{"compound": "SnGe2", "space_group": "C2/m", "method": "GGA-PBEsol", "density of states within about 0.2 eV of the Fermi energy [states/eV per atom]": 0.053}
{"compound": "Ta3Zr3GaBi2", "space_group": "P-62m", "method": "DFT-LDA", "calculated bandgap [eV]": 0.00}
{"compound": "pyrite-type zinc peroxide", "system": "In substituting for Zn, substituted fraction x = 1/16", "method": "DFT-LDA", "remark": "doubtful: it includes the strain energy of another functional's geometry", "substitutional energy [eV]": 0.25}
{"compound": "Na2InRhSe4", "space_group": "P2/m", "method": "GGA-PBEsol", "excess enthalpy over a mechanical mixture of R-3m NaRhSe2 and R-3m NaInSe2 [meV/atom]": 16.95}
{"compound": "Y2Ni4ZnAs3", "space_group": "P-4m2", "system": "neutral Ni vacancy (site 1 of 3), 30-atom cell", "method": "r2SCAN meta-GGA", "average displacement of first-nearest-neighbor atoms away from the defect site [Å]": -0.025, "largest host-atom relaxation distance [Å]": 0.069}
{"compound": "Fe9Co2Pt", "space_group": "P4/mmm", "system": "neutral Pt on the Fe site (next to 4 Co and 10 Fe), 24 atoms per supercell", "method": "optB88-vdW", "density of states within about 0.4 eV of the Fermi energy [states/eV per atom]": 0.784, "spin polarization around the Fermi energy [%]": -42.76, "cell spin magnetic moment [μB]": 53.46, "largest local spin magnetic moment μ_spin [μB]": 2.729}
{"compound": "BaW4O12", "space_group": "Im-3m", "system": "Ti substituting for W, 1 in 8", "method": "r²SCAN+SOC", "density of states within about 0.4 eV of the Fermi energy [states/eV per atom]": 0.118}
{"compound": "SrNiSi3", "space_group": "I4mm", "system": "(100) face, 6.2 Å slab", "method": "MACE-MPA-0 (machine-learned potential)", "surface energy σ [J/m2]": 0.93}
{"compound": "HfZrBiSb", "space_group": "P-3m1", "system": "(11-20) face, 6.2 Å slab", "method": "r2SCAN meta-GGA", "density of states within about 0.2 eV of the Fermi energy [states/eV per atom]": 0.513}
{"compound": "La3MnGa3Ge2", "space_group": "P-62m", "method": "MACE-MPA-0 (machine-learned potential)", "remark": "not the ground state; without LO-TO splitting", "highest phonon wavenumber at q = 0 (without LO–TO splitting) [cm^-1]": 170}
{"compound": "Hf3TiO8", "space_group": "Immm", "method": "GGA-PBEsol", "compression modulus [GPa]": 221}
{"compound": "CdZnI4", "space_group": "P-4m2", "system": "Ga substituting for Zn, substituted fraction x = 1/4", "method": "GGA-PBEsol", "remark": "doubtful", "cell spin magnetic moment [μB]": 0.000, "largest local spin magnetic moment μ_spin [μB]": 0.000}